Simulation summary

Q: What does GW (G0W0@HSE06) give for PbCd3O2(OH)4F2 [P2/m]?
A: The calculated band gap is 3.0 eV.